According to r2SCAN+rVV10, wurtzite GaN with Mg on 8.33% of the cation sites and Zr on 8.33% of the cation sites ((0001) film at -2% biaxial strain, one quasi-random Ga40Mg4Zr4N48 cell) has a mass per unit volume of 5.938 g/cm3, an effective polar optical phonon frequency in the plane normal to c of 564 cm^-1 and an effective polar phonon frequency (∥ c) of 508 cm^-1. According to rev-vdW-DF2, solid Ga(PMe3)ClH2 (molecular crystal, space group P21, 2 formula units per primitive cell) has a volumetric mass density of 1.562 g/cm3, a lattice repeat distance along the unique axis of 9.561 Å and a lowest optic mode frequency at the Brillouin-zone centre of 18 cm^-1. According to r2SCAN+rVV10, monoclinic ZrO2, space group P21/c, with Y on 6.25% and Nb on 6.25% of cation sites (zero pressure, one Zr28Y2Nb2O64 SQS) has a mass per unit volume of 5.825 g/cm3 and an effective polar phonon wavenumber of 341 cm^-1. At the r2SCAN+rVV10 level, polar orthorhombic (Pca21) ZrO2 with La on 6.25% of the cation sites and compensating vacancies on 1.56% of the O sites ((001) film at -2% biaxial strain, one quasi-random Zr30La2O63 cell) shows a mass per unit volume of 6.201 g/cm3 and an effective polar phonon wavenumber of 297 cm^-1.